DFT results

gaseous [BeBr2]2 by PBE0-D3(BJ) → dipole moment 0.00 D, HOMO energy -8.31 eV, calculated HOMO-LUMO gap 7.41 eV, zero-point energy 22.9 kJ/mol, standard entropy at 298 K 405 J/(mol K), harmonic wavenumber of the strongest infrared band 767 cm-1
O–Ag pair (neutral atoms, isolated), positive sign corresponds to δ+ on Ag, lowest electronic state obtained by scalar-relativistic r2SCAN → dipole moment (0.2 Å apart) -0.19 D, dipole moment (0.25 Å apart) 2.64 D, dipole moment (0.3 Å apart) 2.49 D, dipole moment (0.35 Å apart) 2.25 D, dipole moment (0.4 Å apart) 1.75 D, dipole moment (0.45 Å apart) -2.39 D
Mn–Cs pair (neutral atoms, isolated), positive sign corresponds to δ+ on Cs, lowest electronic state obtained by scalar-relativistic r2SCAN → dipole moment (1.3 Å apart) -0.35 D, dipole moment (1.4 Å apart) -0.23 D, dipole moment (1.5 Å apart) -0.20 D, dipole moment (1.6 Å apart) 0.15 D, dipole moment (1.8 Å apart) 2.41 D, dipole moment (2 Å apart) 5.59 D
gaseous WH(OH)(CO)5 by ωB97X-D3(BJ) → dipole moment 0.73 D
gaseous (SiMeCl2)2, name: 1,1,2,2-tetrachloro-1,2-dimethyldisilane by ωB97M-V without VV10//ωB97X-D3(BJ) → dipole moment 0.00 D, mean static electronic polarizability 19.4 Å³
an isolated pair of neutral N and Ar atoms, lowest electronic state found, positive if the Ar end is positive by scalar-relativistic r2SCAN → dipole moment (0.8 Å apart) -0.36 D, dipole moment (0.9 Å apart) 0.53 D, dipole moment (1 Å apart) 1.39 D, dipole moment (1.1 Å apart) 2.11 D, dipole moment (1.2 Å apart) 2.64 D, dipole moment (1.3 Å apart) 2.96 D
Ti–Mn pair (neutral atoms, isolated), positive sign corresponds to δ+ on Mn, lowest electronic state obtained by scalar-relativistic r2SCAN → dipole moment (0.5 Å apart) -1.01 D, dipole moment (0.6 Å apart) -0.19 D, dipole moment (0.7 Å apart) -0.22 D, dipole moment (0.8 Å apart) -0.81 D, dipole moment (0.9 Å apart) -1.69 D, dipole moment (1 Å apart) -2.16 D
gaseous Hf(OSiF(OSiH3)2)I3 by ωB97X-D3(BJ) → dipole moment 1.39 D